At the r²SCAN level, a melt-quenched Ta2N film of about 10 Å thickness between two fcc Ir(111) crystals (lowest total energy among 3 small samples, order bottom to top, close-packed directions parallel, twinned leads) (remark: a learned potential made the glass) shows an average QTAIM (Bader) charge of the interlayer Ta atoms of 1.13 e and an average QTAIM (Bader) charge of the interlayer N atoms of -1.71 e.